Calculated properties

Q: What does rev-vdW-DF2 give for Ti in place of one Ni atom 2.0 Å below the ferromagnetic Ni(111) surface?
A: The height h of Ti above the top atoms of the bare surface is -1.90 Å, the deviation of the titanium atom from the regular lattice position is 0.09 Å, the closest titanium–nickel contact distance is 2.45 Å, the Bader net atomic charge Q(Ti) is 1.28 e, the change in the slab's magnetic moment is -4.0 μB and the maximum displacement of the host atoms is 0.09 Å.

Task: estimate the rev-vdW-DF2 result for Ti substituting for one Ni atom at a depth of 4.2 Å in Al/Ni-terminated NiAl(110).
Answer: height h of Ti above the top atoms of the bare surface -4.05 Å, deviation of the titanium atom from the regular lattice position 0.11 Å, closest titanium–aluminum contact distance 2.60 Å, closest titanium–nickel contact distance 2.75 Å, Bader net atomic charge Q(Ti) 0.78 e and maximum displacement of the host atoms 0.23 Å

Task: estimate the rev-vdW-DF2 result for Ti in place of one Al atom 4.4 Å below the Al/Ir-terminated IrAl(110) surface.
Answer: height h of Ti above the top atoms of the bare surface -4.35 Å, deviation of the titanium atom from the regular lattice position 0.05 Å, closest titanium–iridium contact distance 2.55 Å, closest titanium–aluminum contact distance 2.99 Å, Bader net atomic charge Q(Ti) 1.46 e and maximum displacement of the host atoms 0.08 Å

Task: estimate the rev-vdW-DF2 result for substitutional Ti at a lattice site 0.7 Å below the stepped Rh(211) surface.
Answer: height h of Ti above the top atoms of the bare surface -0.70 Å, deviation of the titanium atom from the regular lattice position 0.05 Å, closest titanium–rhodium contact distance 2.56 Å, Bader net atomic charge Q(Ti) 1.35 e and maximum displacement of the host atoms 0.05 Å

Q: What does rev-vdW-DF2 give for Ti in place of one Ru atom 3.9 Å below the stepped Ru(10-15) surface?
A: The height h of Ti above the top atoms of the bare surface is -3.85 Å, the deviation of the titanium atom from the regular lattice position is 0.04 Å, the closest titanium–ruthenium contact distance is 2.65 Å, the Bader net atomic charge Q(Ti) is 1.29 e and the maximum displacement of the host atoms is 0.05 Å.

Task: estimate the rev-vdW-DF2 result for Ti_Cu in the outermost atomic layer of Cu(100) (remark: magnetic, but relaxed without spin).
Answer: height h of Ti above the top atoms of the bare surface 0.18 Å, deviation of the titanium atom from the regular lattice position 0.18 Å, closest titanium–copper contact distance 2.59 Å, Bader net atomic charge Q(Ti) 1.14 e and maximum displacement of the host atoms 0.05 Å

Q: What does rev-vdW-DF2 give for Ti in place of one Si atom in the top plane of the Si-terminated hexagonal MoSi2(10-11) surface?
A: The height h of Ti above the top atoms of the bare surface is 0.03 Å, the deviation of the titanium atom from the regular lattice position is 0.08 Å, the closest titanium–silicon contact distance is 2.63 Å, the closest titanium–molybdenum contact distance is 2.64 Å, the Bader net atomic charge Q(Ti) is 1.03 e and the maximum displacement of the host atoms is 0.21 Å.

Task: estimate the rev-vdW-DF2 result for Ti substituting for one Si atom at a depth of 0.3 Å in Ni/Si-terminated NiSi(111) (off-site relaxation of Ti, indices for a cell with b < a < c).
Answer: height h of Ti above the top atoms of the bare surface -0.16 Å, deviation of the titanium atom from the regular lattice position 0.82 Å, closest titanium–nickel contact distance 2.35 Å, closest titanium–silicon contact distance 2.68 Å, Bader net atomic charge Q(Ti) 1.24 e and maximum displacement of the host atoms 0.25 Å